Calculated properties

Crystal, Space group, System, Theory, Calculated HOMO-LUMO gap [eV]
AlGaInSb₃, No. 3, "point defect Tl_Ga, 1 in 4", PBEsol+D3, 0.000